First-principles data

- Ga6Al2N3As5 (P1), neutral As interstitial, 32-atom cell, from the pure elements: mBEEF (remark: doubtful: it includes the strain energy of another functional's geometry) energy of formation 2.30 eV
- MgTiTa2O8 (C2, #5), V_O^{0} defect (next to 2 Ta and 1 Ti), 48-atom supercell, referenced to the pure elements: WC (remark: doubtful: it includes the strain energy of another functional's geometry) energy of formation 5.54 eV
- V3SiC (Pnma, #62), Vac_C^{0} defect, 40-atom supercell, referenced to the pure elements: DFT (LDA) (remark: doubtful: it includes the strain energy of another functional's geometry) energy of formation 2.29 eV
- MgCd2SeTe2 (Cm, #8), V_Se^{0} defect (next to 2 Cd and 2 Mg), 36-atom supercell, referenced to the pure elements: DFT (LDA) (remark: doubtful: it includes the strain energy of another functional's geometry) energy of formation 3.69 eV
- Ba4ZnAl (P4/mmm), neutral Ar interstitial, 24-atom cell, from the pure elements: DFT (r2SCAN) energy of formation 1.39 eV
- BaCu3S3 (R-3, #148), Ba_i^{0} defect, 28-atom supercell, referenced to the pure elements: optB88-vdW (remark: doubtful: it includes the strain energy of another functional's geometry) energy of formation -2.92 eV
- NbGaF6 (P312), neutral Ga interstitial, 24-atom cell, from the pure elements: DFT (LDA) (remark: doubtful: it includes the strain energy of another functional's geometry) energy of formation 0.80 eV
- Y6ZnSe5 (C2/m, #12), Zn_Se^{0} defect (site 3 of 3), 36-atom supercell, referenced to the pure elements: MACE-MPA-0 (machine-learned potential) energy of formation 3.18 eV
- FeIr4ZnGa2 (P4/mmm, #123), Ir_Ga^{0} defect (site 1 of 2), 32-atom supercell, referenced to the pure elements: SevenNet-l3i5 (machine-learned potential) (remark: doubtful: it relaxed to a cell whose proportions differ from the given one's by over 8%) energy of formation 0.38 eV
- ordered Ge0.5Si6.5C (Cm, #8), O_i^{0} defect, 32-atom supercell, referenced to the pure elements: rSCAN (remark: doubtful: it includes the strain energy of another functional's geometry) energy of formation -3.33 eV
- Ga3AlP2Sb2 (Cmm2), neutral Ga vacancy (site 1 of 2), 32-atom cell, from the pure elements: PET-MAD-S 1.6 (machine-learned potential) energy of formation 2.37 eV
- Y2ScZr3N6 (C2/m), neutral N interstitial, 36-atom cell, from the pure elements: DFT (r2SCAN) energy of formation 2.62 eV
- AgSe2O5 (P-1), neutral Se vacancy (site 2 of 2), 32-atom cell, from the pure elements: TM (remark: doubtful: it includes the strain energy of another functional's geometry) energy of formation 3.64 eV
- ordered Hg0.5Zn0.5S (R3m, #160), Hg_Zn^{0} defect, 28-atom supercell, referenced to the pure elements: hybrid DFT (HSE06) energy of formation 1.36 eV
- FeCoAl (P3m1, #156), V_Fe^{0} defect (8-fold site), 36-atom supercell, referenced to the pure elements: SevenNet-0 (machine-learned potential) energy of formation 2.20 eV
- La2RuPt3P4 (P-4m2, #115), V_La^{0} defect, 30-atom supercell, referenced to the pure elements: hybrid DFT (HSE06) (remark: doubtful: it includes the strain energy of another functional's geometry) energy of formation 4.92 eV